Relaxed structures from a DFT study of an O vacancy near the interface of Al2O3 on In-terminated InAs(001)

They can include metastable forms and reference structures, such as a clean host or a free molecule. Learned potentials proposed many of the starting structures, and made any amorphous part.

A periodic cell (Al124As80H4In96O207, charge +2), relaxed in HSE06:
511
Lattice="12.2171 12.2171 0 -12.2171 12.2171 0 -0.1269 -0.2775 28.9809" pbc="T T T"
In 3.368 5.478 0.011
In 3.3 17.691 0.033
In -0.503 2.905 0.347
In -9.458 12.401 0.3
In 2.695 12.381 0.342
In -5.873 8.757 0.454
In 6.317 8.823 0.527
In 9.145 11.906 0.536
In 6.162 15.114 0.496
In -0.311 21.324 0.527
In -0.245 8.961 0.552
In -3.297 18.391 0.556
In -3.183 6.232 0.688
In -2.879 11.756 0.681
In -6.057 15.318 0.733
As 1.414 16.456 1.483
As 1.405 4.407 1.581
As 4.459 19.584 1.619
As 4.485 7.339 1.665
As 1.455 10.577 1.792
As 1.451 22.865 1.765
As -1.459 13.564 1.9
As 4.401 13.714 1.861
As -7.841 13.769 1.885
As -4.813 10.62 1.976
As 7.432 10.635 2.012
As 10.593 13.515 2.02
As 7.544 16.764 1.993
As -1.599 19.663 2.065
As -4.633 16.863 2.209
As -1.589 7.536 2.258
In 3.008 8.977 3.215
In 3.006 21.218 3.186
In 0.053 18.05 3.253
In 2.827 3.023 3.39
In 0.05 5.918 3.404
In 9.054 9.051 3.432
In -6.324 12.183 3.417
In 5.884 12.164 3.444
In -3.049 15.134 3.379
In 2.875 15.241 3.35
In 9.065 15.185 3.44
In 5.928 18.251 3.408
In 5.91 6.085 3.544
In -3.222 9.133 3.512
In 0.023 12.071 3.458
In 0.036 24.3 3.48
As -7.772 10.518 4.847
As 1.499 19.691 4.773
As -1.544 4.429 4.918
As -4.735 7.527 4.936
As 1.538 7.504 4.878
As 4.447 10.498 4.873
As -4.67 13.641 4.87
As 1.489 13.646 4.94
As 7.511 13.635 4.913
As -1.509 16.638 4.884
As 4.43 16.696 4.91
As -1.595 22.789 4.917
As 1.459 1.444 4.981
As 4.393 4.478 4.954
As 7.518 7.575 4.982
As -1.596 10.61 4.958
In -3.144 5.977 6.371
In -0.08 8.987 6.389
In -6.226 9.06 6.444
In -9.232 12.061 6.419
In -3.167 12.117 6.441
In 2.969 12.052 6.418
In 9.057 12.089 6.425
In -6.213 15.152 6.398
In 5.976 15.157 6.425
In -3.127 18.165 6.353
In 2.952 18.24 6.442
In -0.067 21.177 6.354
In -0.116 2.905 6.501
In 2.953 6.01 6.523
In 6.004 9.078 6.486
In -0.083 15.111 6.463
As -1.62 7.466 7.922
As 1.424 10.534 7.92
As -7.705 13.593 7.936
As 4.49 13.583 7.939
As -4.669 16.667 7.912
As 1.426 16.674 7.943
As 7.543 16.674 7.911
As -1.616 19.672 7.901
As 1.428 22.746 7.891
As 1.416 4.438 7.993
As 4.53 7.507 8.006
As -4.687 10.577 7.961
As 7.538 10.59 7.99
As -1.642 13.618 7.972
As 10.557 13.602 7.979
As 4.512 19.725 7.968
In -3.156 8.999 9.435
In -0.128 12.033 9.439
In 2.935 15.111 9.429
In -3.158 21.188 9.428
In 3 21.294 9.432
In -0.106 24.256 9.424
In -0.165 5.91 9.497
In 2.985 9.062 9.452
In -6.189 12.106 9.512
In 6.008 12.109 9.522
In -9.254 15.103 9.462
In -3.177 15.148 9.475
In 9.022 15.148 9.474
In -6.184 18.142 9.507
In -0.149 18.13 9.472
In 6.031 18.164 9.482
As 1.465 19.694 10.835
As 1.472 7.442 10.867
As 1.374 13.598 10.949
As -1.614 22.714 10.923
As 1.399 1.365 10.969
As -4.645 7.464 10.995
As -1.617 10.497 10.97
As -7.741 10.599 11.017
As 4.448 10.599 11.022
As -4.665 13.641 11.043
As 7.518 13.66 11.039
As -7.721 16.58 11.018
As 4.479 16.591 10.953
As -4.654 19.671 11.012
As -1.672 4.375 11.072
As -1.653 16.601 11.06
In 2.892 5.9 12.445
In -0.018 8.93 12.383
In 9.072 12.032 12.41
In 2.919 18.157 12.37
In 0.004 21.206 12.359
In -6.2 9.002 12.468
In 5.97 8.983 12.465
In -3.122 12.054 12.483
In -9.262 12.163 12.537
In 2.906 12.169 12.518
In -0.149 2.789 12.566
In -3.141 5.97 12.597
In -0.141 15.019 12.569
In -6.214 15.102 12.627
In 5.925 15.111 12.595
In -3.112 18.191 12.59
As 4.336 7.494 13.922
As 1.372 10.552 13.939
As 7.456 10.61 13.891
As -1.4 19.695 13.901
As 4.359 19.722 13.861
As 1.374 4.381 14.04
As -1.407 7.422 13.96
As -4.71 10.59 13.95
As 1.422 16.637 13.957
As 1.423 22.765 13.959
As 10.62 13.364 14.115
As 7.377 16.75 14.116
As -1.57 13.41 14.182
As -7.737 13.551 14.196
As 4.399 13.572 14.179
As -4.729 16.709 14.159
In 9.171 9.116 15.122
In 8.622 14.695 15.121
In -2.988 9.126 15.216
In -3.452 14.762 15.372
In 3.18 3.192 15.504
In 5.779 5.99 15.535
In -9.246 9.134 15.5
In 2.904 9.166 15.498
In 3.16 15.482 15.507
In 0.001 18.142 15.527
In 5.821 11.802 15.646
In 5.682 18.241 15.585
H -4.012 19.868 15.624
In -0.053 5.877 15.658
In -0.212 11.641 15.717
In -6.301 11.835 15.714
In -0.201 23.856 15.69
H -3.81 7.61 15.786
O 7.071 13.509 15.883
O -5.019 13.51 16.007
O 4.704 10.026 16.145
O -7.464 10.067 16.128
O -1.236 22.096 16.214
O -1.196 9.869 16.3
O 4.045 4.96 16.369
O 4.004 17.205 16.466
O -1.338 17.329 16.744
O -5.807 7.543 16.84
O 6.333 7.493 16.913
O 1.433 6.697 16.996
O 1.404 18.915 16.965
O 3.792 19.89 17.106
O -1.091 5.165 17.184
Al -7.028 8.732 17.209
O 8.237 9.765 17.189
O 1.167 12.275 17.211
O 8.876 14.866 17.15
O 3.716 7.663 17.282
Al 5.116 8.706 17.252
O -3.911 9.75 17.268
O -11.081 12.273 17.254
O 2.384 14.818 17.328
O 2.427 2.572 17.375
Al 3.068 6.007 17.406
O -3.304 14.839 17.418
Al 7.92 8.031 17.53
O 1.778 9.626 17.474
Al 3.044 18.294 17.544
O 1.797 21.843 17.477
O -0.722 1.883 17.568
Al -4.222 7.973 17.571
Al 7.208 13.525 17.636
O -2.502 19.918 17.563
Al -2.425 18.145 17.746
O -3.953 5.385 17.793
O -2.413 7.714 17.794
Al -4.937 13.524 17.775
O -0.753 14.004 17.791
Al -1.464 21.347 17.784
Al 0.925 1.698 17.906
Al -1.402 9.163 17.9
O -6.172 12.23 17.936
O 6.006 12.231 17.883
Al 0.928 13.888 17.92
O -4.064 17.525 17.869
Al -2.321 5.965 18.026
Al 1.449 8.061 18.145
Al 1.38 20.28 18.101
O 8.675 12.628 18.174
Al 9.968 13.929 18.33
Al 8.196 15.978 18.324
Al 8.653 10.912 18.425
Al -10.329 11.144 18.376
Al 1.86 11.15 18.378
O -3.529 12.623 18.431
Al -3.527 10.893 18.529
O -6.591 9.578 18.647
O 5.633 9.586 18.644
O 6.739 14.973 18.614
Al -4.013 15.95 18.575
O 10.409 10.586 18.731
Al -2.229 13.938 18.703
O -5.499 14.951 18.742
O -1.763 10.623 18.833
O -0.195 20.649 18.849
O 2.655 4.907 18.859
O -0.129 8.433 18.947
O -8.782 11.536 18.93
O 3.421 11.504 18.911
Al 2.951 15.34 18.943
O 2.648 17.083 18.931
Al 2.904 3.145 18.994
Al -7.116 11.218 19.001
Al 5.09 11.23 18.986
O -4.714 7.716 19.273
O 7.526 7.73 19.271
O 2.459 19.558 19.291
O 5.656 17.333 19.384
O -2.955 2.975 19.528
O 2.352 7.404 19.516
O -6.691 17.307 19.454
O -2.148 18.139 19.479
O 1.465 2.248 19.615
O 1.609 14.334 19.584
O -2.275 5.765 19.788
O -3.002 15.231 19.847
Al 6.397 6.482 19.857
O 8.023 10.262 19.893
O -11.414 11.521 19.881
O 0.797 11.542 19.871
Al -5.756 6.484 19.96
O -4.161 10.179 19.966
Al 11.214 11.446 20.033
O 10.607 13.074 19.98
O 4.27 14.866 20.039
Al -6.418 15.717 20.05
Al 5.852 15.731 19.976
O -8.02 14.857 20.113
Al 1.936 5.767 20.249
Al -5.631 9.115 20.179
Al 6.569 9.159 20.179
Al -1.01 11.502 20.168
O -1.587 13.143 20.302
O 0.259 18.4 20.31
O 0.194 6.126 20.42
O -6.908 7.771 20.436
O 5.263 7.757 20.406
Al 1.969 17.923 20.39
O -0.674 15.614 20.474
Al -1.057 17.268 20.534
Al -0.563 20.03 20.504
Al 3.599 20.111 20.524
Al -0.522 7.842 20.606
Al 3.571 7.919 20.67
Al -1.087 4.972 20.778
O -6.651 10.786 20.78
O 5.576 10.843 20.762
Al -3.107 18.859 20.824
Al -2.273 2.187 20.927
O -0.815 3.274 20.943
O -2.303 20.419 20.901
Al 0.84 15.024 21.007
O -2.263 8.094 21.114
Al 0.84 2.808 21.182
Al -3.039 6.525 21.23
O -9.211 9.41 21.189
O -4.706 18.295 21.195
O 3.061 9.473 21.27
Al -2.105 14.607 21.346
O -4.704 6.082 21.364
Al 8.936 9.788 21.356
Al -10.673 12.134 21.428
Al 1.568 12.226 21.38
O 1.756 4.295 21.451
Al -3.282 9.711 21.452
O -1.601 10.526 21.543
O 10.611 10.597 21.471
O -5.465 15.782 21.549
O 6.7 15.817 21.511
O 1.702 16.464 21.527
O 3.107 18.727 21.495
O -8.927 12.307 21.64
O 3.325 12.372 21.594
Al 4.268 13.938 21.643
O 3.047 6.433 21.663
O -6.296 13.31 21.669
O 5.974 13.416 21.71
Al -7.991 13.866 21.675
O 7.42 8.842 21.887
Al -8.119 10.643 21.918
Al 4.141 10.751 21.934
O -2.082 17.767 21.861
O 0.295 20.529 21.899
O 0.392 8.354 21.959
O -4.824 8.771 21.959
O 0.819 13.653 22.094
O 0.87 1.382 22.195
O -1.99 5.399 22.224
Al -5.628 11.727 22.239
Al 6.639 11.866 22.227
O 8.294 11.227 22.307
O -3.424 13.877 22.323
O 8.951 13.921 22.257
O 0.872 11.009 22.441
O -3.949 11.149 22.351
Al 1.725 9.451 22.498
Al 1.687 21.509 22.466
O 0.871 23.126 22.47
Al -5.112 14.375 22.586
Al -5.035 17.339 22.649
Al -5.211 5.072 22.745
Al 7.196 14.583 22.739
Al 1.994 5.325 22.895
O -8.379 14.986 22.929
O 3.681 14.981 22.877
O -1.245 15.218 22.927
Al 4.323 6.489 22.985
O -6.81 17.363 22.983
O 5.234 17.353 23.027
Al 4.016 18.618 22.977
Al -0.777 22.928 23.04
O 4.952 8.044 23.106
Al -0.753 10.797 23.094
O -7.351 7.87 23.229
O -6.885 10.987 23.188
O 5.42 11.067 23.185
Al 1.496 16.774 23.307
O 0.486 5.824 23.443
Al -5.632 8.08 23.389
Al 6.665 8.222 23.359
Al -3.213 12.406 23.416
Al 9.039 12.439 23.417
O 0.126 17.815 23.375
O -4.117 3.893 23.523
O -9.191 10.285 23.548
O -1.351 12.447 23.493
O 10.918 12.418 23.513
O -3.7 16.562 23.512
O 3.053 10.515 23.596
Al -0.148 13.949 23.646
Al -1.747 17.162 23.565
O -0.43 3.258 23.735
Al -0.093 1.558 23.772
Al -1.149 4.982 23.819
O 1.889 8.35 23.814
O -5.028 12.802 23.773
O 7.313 12.95 23.791
Al 0.015 19.614 23.778
O 1.81 20.343 23.757
Al 0.173 7.626 23.891
Al -7.358 15.945 23.936
Al 4.636 15.942 23.941
O -4.928 18.866 23.903
O -4.909 6.531 23.991
O 2.827 17.737 24.032
O 3.157 5.776 24.109
O -0.722 21.547 24.118
O -0.626 9.434 24.215
O -5.811 15.049 24.164
O 6.053 14.965 24.241
O 1.058 15.371 24.269
O -1.745 18.928 24.282
O -1.436 6.761 24.384
Al -8.03 11.265 24.449
Al 4.295 11.404 24.448
O -5.583 9.038 24.942
O 6.642 9.124 24.95
O -3.264 11.364 24.95
O 9.002 11.353 24.92
Al 2.699 21.271 24.991
Al 2.658 9.29 25.11
O -8.164 12.809 25.106
O 4.508 12.956 25.124
Al -3.835 15.863 25.118
Al -3.844 3.683 25.219
O 0.752 0.973 25.278
O 0.568 13.182 25.271
Al -5.551 13.506 25.345
Al 6.461 13.558 25.336
O -2.187 4.34 25.385
O -2.122 16.386 25.353
Al -4.7 10.446 25.495
Al 7.538 10.532 25.516
O 4.559 4.433 25.56
O 4.442 16.747 25.598
O 0.405 19.723 25.65
Al 3.316 18.131 25.733
Al -4.957 18.588 25.676
Al 3.795 6.107 25.82
Al -4.857 6.408 25.801
O 0.631 7.729 25.767
O 3.556 7.931 25.824
O -7.987 10.07 25.752
O 4.276 10.25 25.77
O 3.591 19.897 25.755
Al -0.241 21.423 25.843
O -3.956 14.251 25.914
O 8.165 14.29 25.942
Al 1.303 14.721 25.883
O 1.465 22.261 25.878
Al -0.181 9.35 25.97
O 1.465 10.302 26.038
Al -1.878 19.087 26
Al -1.688 6.869 26.084
Al -6.99 8.413 26.139
Al 5.208 8.553 26.087
O -5.797 11.728 26.097
O -4.964 16.835 26.133
O -4.96 4.644 26.22
O 5.625 6.806 26.22
O 6.498 11.793 26.197
Al -11.423 11.638 26.254
O -0.762 23.11 26.353
O -3.393 7.082 26.479
O -0.836 10.967 26.492
Al 9.777 11.194 26.535
Al 0.661 11.872 26.46
O -3.584 19.333 26.453
O -6.312 6.887 26.576
Al -2.526 11.221 26.564
O -6.556 14.358 26.599
Al -8.123 13.565 26.659
Al 4.113 13.631 26.698
O 2.758 14.594 26.735
Al 1.285 1.917 26.759
O 5.662 14.482 26.846
Al -6.513 16.131 26.765
Al 5.643 16.293 26.784
O -1.559 20.65 26.826
Al -1.282 4.076 26.888
O -0.544 5.686 26.902
O -1.412 8.412 26.947
O -3.751 9.952 26.898
O 8.447 10.042 26.926
Al -1.293 16.281 26.883
O 0.228 15.434 27.049
O 2.553 5.785 27.09
Al 0.974 6.675 27.144
Al -7.087 10.951 27.056
Al 5.176 11.025 27.113
O -9.356 14.661 27.054
O 2.236 17.898 27.107
O -0.877 17.984 27.085
Al 0.702 18.862 27.174
O 0.079 3.01 27.303
O 9.619 12.502 27.646
Al 8.736 14.023 27.613
Al -3.063 8.568 27.745
O -6.649 9.395 27.678
O 5.591 9.41 27.67
O -10.965 12.56 27.692
Al -3.462 14.062 27.661
Al -3.133 20.834 27.733
O -8.056 12.155 27.808
O 4.098 12.197 27.798
O -2.812 12.428 27.757
O -2.32 3.104 27.984
O 0.972 12.644 28.043
O -2.092 15.127 27.96
H -3.166 17.255 28.09
H -2.427 5.417 28.302
O -7.128 16.468 28.384
O 5.007 16.497 28.423
O 0.883 19.942 28.474
O 0.986 7.494 28.641
O -4.721 14.047 28.796
O -4.162 7.735 28.908
O 7.612 13.658 28.882
In -0.197 14.359 28.864
O -4.218 19.992 28.898
O -2.201 22.026 28.902
O -2.148 9.702 28.967

A periodic cell (Al124As80H4In96O207, charge +1, net moment 1 μB), relaxed in HSE06:
511
Lattice="12.2171 12.2171 0 -12.2171 12.2171 0 -0.1269 -0.2775 28.9809" pbc="T T T"
In 3.326 5.523 0.038
In 3.307 17.693 0.016
O -2.073 10.03 0.073
In -9.561 12.392 0.284
In 2.718 12.44 0.325
In -5.897 8.76 0.51
In 6.326 8.839 0.525
In -0.251 9.036 0.509
In -3.241 6.158 0.578
In 9.328 11.82 0.619
In 6.189 15.254 0.603
In -3.305 18.373 0.58
In -0.27 21.23 0.575
In -2.945 11.835 0.696
In -6.093 15.273 0.675
As 1.423 4.227 1.425
As 1.423 16.442 1.47
As 4.486 7.373 1.664
As 4.462 19.55 1.656
As 1.473 10.616 1.772
As -7.843 13.697 1.844
As 1.461 22.812 1.791
As -1.463 13.588 1.918
As 10.784 13.583 1.862
As 4.434 13.739 1.859
As -4.808 10.61 2.007
As 7.465 10.652 1.998
As -1.563 7.438 2.095
As 7.567 16.819 2.13
As -1.613 19.629 2.111
As -4.68 16.831 2.172
In 0.081 5.809 3.244
In 3.003 8.999 3.21
In 3.019 21.192 3.216
In 2.858 3.009 3.326
In 0.072 18.026 3.263
In -3.159 9.054 3.421
In -6.329 12.161 3.429
In 5.917 12.179 3.438
In 9.175 15.147 3.35
In -3.066 15.153 3.379
In 2.881 15.235 3.351
In 0.025 24.303 3.449
In 5.906 6.085 3.526
In 9.051 9.055 3.452
In 0.031 12.078 3.452
In 5.918 18.271 3.499
As 1.514 7.449 4.788
As 1.506 19.669 4.796
As -1.497 4.415 4.877
As 4.399 4.46 4.929
As -7.766 10.502 4.871
As 4.465 10.512 4.861
As -1.585 10.569 4.911
As -4.668 13.633 4.867
As 1.493 13.65 4.947
As 7.579 13.644 4.872
As -10.73 13.651 4.945
As -1.508 16.636 4.894
As 4.419 16.681 4.947
As -1.58 22.791 4.918
As -4.694 7.552 4.95
As 7.518 7.564 4.982
In -3.109 5.958 6.343
In -0.058 8.957 6.345
In -9.232 12.062 6.419
In -3.151 12.089 6.412
In 2.992 12.063 6.416
In 9.075 12.091 6.425
In -6.206 15.149 6.395
In 6.028 15.151 6.405
In -3.111 18.177 6.364
In -0.054 21.179 6.361
In -0.077 2.898 6.472
In 2.948 6.008 6.477
In -6.194 9.07 6.463
In 6.013 9.084 6.481
In -0.077 15.113 6.475
In 2.952 18.231 6.482
As -1.603 7.463 7.908
As 1.437 10.524 7.89
As -7.697 13.588 7.936
As 4.526 13.59 7.935
As -4.657 16.669 7.905
As 7.575 16.677 7.907
As -1.6 19.681 7.921
As 1.44 22.745 7.903
As 1.433 4.44 7.98
As 4.527 7.502 7.978
As -4.668 10.59 7.982
As 7.553 10.592 7.99
As -1.643 13.607 7.962
As 10.587 13.608 7.967
As 1.431 16.663 7.981
As 4.534 19.727 7.979
In -3.134 8.996 9.437
In -9.197 9.082 9.446
In 3.003 9.069 9.437
In -0.101 12.04 9.42
In -3.136 21.208 9.446
In -0.094 24.262 9.434
In -0.147 5.913 9.488
In -6.182 12.117 9.531
In 6.034 12.115 9.531
In -9.242 15.106 9.457
In -3.172 15.147 9.475
In 2.977 15.112 9.451
In 9.057 15.151 9.472
In -0.14 18.135 9.503
In -6.172 18.153 9.49
In 6.056 18.163 9.487
As 1.483 7.458 10.852
As 1.494 19.693 10.858
As 1.415 1.371 10.976
As -4.63 7.47 11.009
As -1.611 10.532 10.956
As -7.735 10.611 11.043
As 4.471 10.6 11.022
As 1.406 13.589 10.958
As 7.552 13.669 11.045
As -7.694 16.578 10.998
As 4.527 16.589 10.986
As -4.641 19.677 11.007
As -1.603 22.741 10.954
As -1.647 4.382 11.079
As -4.676 13.672 11.061
As -1.66 16.602 11.078
In 2.933 5.915 12.403
In 0.007 8.984 12.351
In 2.958 18.16 12.399
In 0.022 21.215 12.367
In -6.184 9.015 12.49
In 6.002 8.993 12.476
In -3.114 12.092 12.481
In 9.101 12.076 12.462
In 2.951 12.173 12.541
In -0.119 2.803 12.581
In -3.121 5.973 12.608
In -9.265 12.173 12.573
In -0.125 15.02 12.567
In 6.002 15.126 12.639
In -3.137 18.188 12.617
In -6.225 15.123 12.672
As -1.386 7.471 13.906
As 4.349 7.499 13.895
As -4.715 10.644 13.95
As 1.408 10.553 13.949
As 7.478 10.632 13.91
As -1.396 19.698 13.894
As 4.408 19.71 13.908
As 1.445 4.392 14.006
As 1.436 16.636 13.966
As 1.413 22.776 13.983
As -1.568 13.44 14.195
As 10.649 13.415 14.173
As 4.452 13.592 14.2
As -4.778 16.747 14.216
As 7.459 16.736 14.19
As -7.784 13.603 14.252
In 9.191 9.13 15.135
In -2.985 9.138 15.154
In 8.75 14.766 15.344
In -3.459 14.8 15.388
In 0.004 5.918 15.544
In -9.246 9.128 15.5
In 2.919 9.135 15.515
In 3.176 15.482 15.519
In -0.008 18.14 15.524
In 3.136 3.24 15.635
In 5.653 5.99 15.615
In 5.739 18.21 15.634
H -3.976 19.89 15.646
H -3.969 7.71 15.676
In -0.202 11.645 15.696
In 5.877 11.848 15.685
In -6.329 11.874 15.715
In -0.207 23.889 15.733
O -5.018 13.534 16.018
O 7.182 13.515 15.986
O -7.455 10.057 16.133
O 4.719 10.065 16.113
O -1.233 22.108 16.231
O -1.213 9.893 16.265
O 3.964 4.996 16.542
O 4.019 17.206 16.482
O -1.314 5.078 16.764
O -1.345 17.347 16.755
O 6.35 7.519 16.889
O 1.359 6.688 17.026
O -5.809 7.497 16.972
O 1.401 18.895 16.971
O 3.734 7.683 17.137
O 3.793 19.891 17.144
Al -7.03 8.729 17.224
Al 5.133 8.733 17.201
O 8.251 9.782 17.215
O -11.032 12.28 17.237
O 1.149 12.285 17.218
O -3.835 9.771 17.298
O 2.394 14.813 17.341
O 8.92 14.835 17.388
O -3.307 14.877 17.438
O 1.755 21.805 17.434
O 2.345 2.582 17.459
Al 7.924 8.039 17.543
O 1.743 9.625 17.476
Al 2.999 6.084 17.622
O -2.437 7.681 17.595
Al -4.222 8.036 17.58
Al 3.043 18.288 17.55
O -2.499 19.93 17.602
O -0.783 1.696 17.766
O -4.044 5.291 17.827
Al -2.4 5.907 17.756
Al 7.24 13.536 17.751
Al -4.955 13.559 17.784
O -0.753 14.044 17.82
Al -2.429 18.156 17.768
Al -1.475 21.375 17.807
Al -1.496 9.189 17.854
O -6.197 12.268 17.937
O 5.994 12.253 17.909
Al 0.926 13.897 17.931
O -4.071 17.544 17.885
Al 0.888 1.644 18.036
Al 1.331 8.073 18.137
Al 1.345 20.258 18.105
Al -10.334 11.1 18.332
Al 1.839 11.147 18.374
O 8.637 12.63 18.419
Al 8.645 10.908 18.479
Al -3.524 10.951 18.542
O -3.548 12.671 18.451
Al 8.216 15.942 18.548
O -6.453 9.602 18.598
O 5.63 9.59 18.612
Al -4.026 15.976 18.6
O 10.41 10.629 18.741
Al 9.954 13.908 18.661
Al -2.234 13.978 18.721
O 6.717 14.969 18.717
O -1.766 10.67 18.811
O -5.509 14.975 18.764
O -0.214 8.473 18.926
O -8.775 11.408 18.907
O 3.402 11.493 18.915
O 2.632 17.079 18.938
O -0.218 20.643 18.873
O 2.574 4.864 19.024
Al -7.093 11.202 18.989
Al 5.071 11.22 18.97
Al 2.954 15.34 18.955
Al 2.826 3.116 19.096
O 2.417 7.353 19.33
O -4.564 7.666 19.342
O 7.506 7.709 19.27
O 2.427 19.556 19.304
O 5.551 17.316 19.425
O -2.21 5.877 19.505
O -6.717 17.319 19.452
O -2.155 18.107 19.504
O 1.612 14.338 19.597
O 1.463 2.156 19.73
O -3.041 2.935 19.831
O -11.414 11.463 19.824
Al -5.811 6.481 19.872
Al 6.375 6.481 19.878
O 8.004 10.194 19.908
O 0.787 11.553 19.875
O -3.008 15.261 19.876
O -4.161 10.228 19.966
Al 5.827 15.737 20.048
Al 11.209 11.46 20.075
O -8.033 14.84 20.143
O 4.249 14.858 20.084
Al -6.46 15.73 20.061
Al 6.539 9.13 20.16
Al -5.611 9.153 20.202
Al -1.017 11.53 20.156
O -6.908 7.806 20.307
O 10.652 13.103 20.269
O -1.605 13.164 20.317
O 0.253 18.391 20.348
O 0.222 6.223 20.397
O 5.255 7.786 20.38
Al 1.968 17.918 20.401
O -0.731 3.454 20.462
Al 1.909 5.695 20.468
O -0.663 15.602 20.507
Al -0.586 20.025 20.532
Al 3.602 20.099 20.504
Al -1.104 5.099 20.594
Al -0.572 7.868 20.586
Al 3.549 7.905 20.561
Al -1.056 17.25 20.555
O 5.534 10.795 20.748
Al -3.194 6.719 20.756
O -6.634 10.755 20.76
O -2.305 8.221 20.93
Al -3.126 18.78 20.868
Al 0.855 15.022 21.028
O -2.339 20.339 20.957
O -4.743 6.082 21.242
O -9.192 9.385 21.2
O 2.985 9.426 21.25
O -4.745 18.274 21.225
Al -2.081 2.333 21.284
Al 0.648 2.771 21.299
Al -10.585 12.046 21.326
Al 8.901 9.704 21.363
Al -3.265 9.766 21.438
Al 1.549 12.203 21.393
Al -2.121 14.618 21.375
O -1.616 22.674 21.407
O 3.068 6.513 21.54
O -1.595 10.575 21.542
O 3.141 18.711 21.477
O -8.847 12.224 21.591
O 3.308 12.335 21.609
O 5.973 13.313 21.62
Al 4.268 13.873 21.631
O -5.543 15.789 21.584
O 6.751 15.795 21.571
O 1.739 16.45 21.558
O 1.615 4.259 21.708
O -6.295 13.295 21.685
Al -8.006 13.829 21.682
O -2.082 5.683 21.92
O -4.822 8.801 21.933
O 7.34 8.814 21.912
Al -8.072 10.589 21.924
Al 4.084 10.679 21.921
O -2.093 17.703 21.889
O 0.291 20.536 21.915
O 0.283 8.33 22.003
O 0.833 13.648 22.113
O 1.055 1.243 22.156
Al 6.597 11.723 22.175
O 8.28 11.168 22.278
Al -5.602 11.737 22.254
O 0.859 10.985 22.448
O -3.925 11.175 22.366
O -3.446 13.899 22.358
O 8.875 13.924 22.415
O 0.877 23.079 22.407
Al 1.661 9.392 22.503
Al 1.716 21.491 22.461
Al -5.142 14.39 22.616
Al 7.131 14.379 22.589
O -0.838 2.631 22.717
Al -5.103 5.165 22.703
Al -5.144 17.345 22.692
O 3.915 14.921 22.937
Al -0.768 22.734 22.948
O 5.272 5.152 23.003
Al 4.07 6.429 22.968
O -8.414 14.891 22.978
O -1.25 15.227 22.962
O 5.321 17.397 22.988
Al 4.066 18.63 22.952
O -7.349 7.921 23.122
Al -0.775 10.834 23.102
O 4.829 7.945 23.183
O -6.81 10.887 23.174
O 5.376 10.958 23.152
Al 1.522 16.813 23.331
Al 1.547 4.805 23.425
Al -5.645 8.163 23.387
Al 6.54 8.173 23.365
O 10.846 12.153 23.444
Al 8.975 12.352 23.423
O 0.151 17.841 23.403
Al -0.149 1.206 23.482
O -3.677 4.439 23.499
Al -3.23 12.432 23.464
O -1.36 12.481 23.518
O -3.782 16.551 23.526
O 0.081 5.678 23.595
O -9.164 10.336 23.568
O 3.026 10.477 23.599
Al -1.772 17.135 23.595
Al -1.908 5.324 23.677
Al -0.141 13.959 23.66
O -5.049 12.794 23.799
O 7.18 12.812 23.754
Al 0.026 19.626 23.834
O 1.816 20.393 23.791
Al 0.016 7.603 23.851
O 1.762 8.34 23.868
Al -7.425 15.926 23.929
Al 4.856 15.966 23.916
O -5 18.843 23.926
O -4.942 6.64 23.991
O 2.873 17.778 24.018
O 2.902 5.722 24.122
O -0.719 21.465 24.138
O -0.696 9.483 24.221
O -5.871 15.052 24.192
O 6.454 15.127 24.165
O -1.765 6.987 24.343
O 1.091 15.386 24.261
O -1.74 18.9 24.307
Al -7.927 11.25 24.434
Al 4.296 11.39 24.425
O 8.916 11.328 24.943
O -5.615 9.076 24.977
O 6.571 9.087 24.967
O -3.275 11.365 24.978
O -7.75 12.847 25.027
O 4.558 12.973 25.035
Al 2.671 21.345 25.04
O 0.674 0.987 25.102
Al -3.864 3.665 25.083
Al 2.637 9.305 25.078
Al -3.914 15.849 25.131
O -2.122 4.272 25.282
O 0.61 13.187 25.256
Al -5.708 13.48 25.342
Al 6.542 13.533 25.317
O -2.18 16.366 25.354
O 4.484 4.45 25.547
O 4.542 16.762 25.539
Al -4.708 10.465 25.551
Al 7.482 10.476 25.55
O 0.364 7.639 25.73
Al 3.391 18.149 25.709
Al -5.012 18.595 25.701
O 0.47 19.78 25.697
O 3.607 19.936 25.742
Al 1.359 2.525 25.809
Al 3.681 6.099 25.804
Al -4.829 6.447 25.792
O 3.48 7.925 25.826
O -7.999 10.11 25.777
O 4.235 10.26 25.771
O -4.049 14.242 25.926
O 8.243 14.258 25.861
Al 1.326 14.735 25.878
Al -0.237 21.469 25.869
O 1.438 22.392 25.924
Al -0.223 9.391 25.954
O 1.432 10.273 26.037
Al -1.905 19.076 26.012
Al -1.674 7.022 26.096
Al 5.142 8.531 26.105
O -4.904 4.66 26.157
Al -6.988 8.419 26.175
O -5.776 11.718 26.218
O 6.481 11.774 26.221
O -5.019 16.845 26.158
O 5.565 6.797 26.265
Al -11.52 11.797 26.335
O -0.821 23.156 26.323
O -3.396 7.136 26.539
O -0.838 11.021 26.486
Al 9.711 11.176 26.535
Al 0.672 11.883 26.455
O -3.608 19.323 26.461
O -6.311 6.877 26.572
Al -2.53 11.23 26.59
Al -8.121 13.541 26.595
Al 4.152 13.659 26.615
O -6.591 14.395 26.698
O -9.449 14.543 26.686
O 5.695 14.515 26.678
O 2.795 14.621 26.703
Al -1.274 4.121 26.807
Al -6.583 16.17 26.766
Al 5.714 16.314 26.769
O -1.558 20.64 26.82
O 0.221 3.204 26.893
O 8.422 9.991 26.944
Al -1.313 16.267 26.864
O -0.715 5.778 27.038
O -1.451 8.542 27.013
O -3.774 9.984 26.956
O 0.211 15.416 27.03
O -0.855 17.966 27.035
O 2.45 5.768 27.081
Al -7.109 10.95 27.106
Al 5.144 11.026 27.117
O 2.29 17.886 27.067
Al 0.878 6.672 27.151
Al 0.733 18.831 27.163
Al 8.779 14.043 27.575
Al -3.502 14.056 27.646
O -6.705 9.384 27.729
O 5.538 9.409 27.679
O -8.195 12.145 27.728
O 4.092 12.246 27.748
O 9.522 12.443 27.685
Al -3.126 20.803 27.748
O -2.069 2.919 27.849
Al -3.097 8.613 27.819
O -2.791 12.452 27.766
O -11.257 12.611 27.9
O -2.123 15.126 27.942
O 0.984 12.666 28.029
H -2.965 5.06 28.12
H -3.101 17.291 28.097
O -7.198 16.477 28.389
O 5.037 16.502 28.39
O 0.909 19.806 28.546
O 1.003 7.618 28.56
In -0.219 2.12 28.756
O 7.595 13.934 28.805
In -0.235 14.349 28.849
O -4.694 13.974 28.864
O -4.216 19.976 28.916
O -2.149 21.951 28.918
O -4.188 7.746 28.959
